Simulation summary

## TiTa2NbCo8 (P3m1), Al substituting for Co (site 1 of 4), 4.17% Al
PBEsol results
electronic DOS in a window of about ±0.4 eV centered on the Fermi energy: 1.380 states/eV per atom
spin polarization near E<sub>F</sub>: -6.70 %
total spin moment per cell: 5.947 μ_B
largest single-site spin moment (m<sub>max</sub>): 0.629 μ_B